sapphire (Al2O3), Rh_Al; G0W0@r2SCAN + r2SCAN relaxation energies (remark: less sure for a partly filled d or f shell; the host's gap may be too narrow; not converged with the cell's size; not checked against measurements); transition level above valence band (+1/0): 2.50 eV; transition level above valence band (0/-1): 6.04 eV